interface between largely disordered Hf3Pd and amorphous Al2O3, with 7 interfacial O atoms per nm² by r2SCAN meta-GGA (remark: a learned potential made the glass; this method failed its lab check) -> effective gate work function φm,eff 3.542 eV
Ge (111)/ZrZn2 interface by r²SCAN with HSE06 band edges (remark: this method failed its lab check) -> electron Schottky barrier 0.40 eV, hole Schottky barrier 0.25 eV
Mo3Ga (100) [Pm-3n]/MnF2 (100) [P42/mnm] junction by r²SCAN+rVV10 (remark: this method failed a lab check: work of separation) -> ideal work of separation 1.37 J/m^2
Ba2TiSi2O8 (100) [P4bm]/GaSe (0001) [P-6m2] heterojunction by r²SCAN+rVV10 with HSE06 band edges -> valence-band edge of Ba2TiSi2O8 above that of GaSe -2.50 eV, conduction-band edge of Ba2TiSi2O8 above that of GaSe 1.58 eV
PdCu3 on CdSe(10-10) by r2SCAN meta-GGA -> specific interface energy γi 1.00 J/m^2
O-terminated diamond (110)/Ti3Pt5 interface by r2SCAN meta-GGA -> specific interface energy γi -0.14 J/m^2
Nb4AlC3 (0001) [P63/mmc]/Ta3AlC2 (0001) [P63/mmc] junction by r²SCAN+rVV10 -> ideal work of separation 5.92 J/m^2, shortest film–substrate distance 3.02 angstrom, contact potential difference (CPD) -0.47 eV
CoSi (100) [P213]/Co2AlSi2 (11-20) [P-3m1] junction by r²SCAN+rVV10 -> ideal work of separation 3.28 J/m^2, shortest film–substrate distance 2.16 angstrom, contact potential difference (CPD) -0.39 eV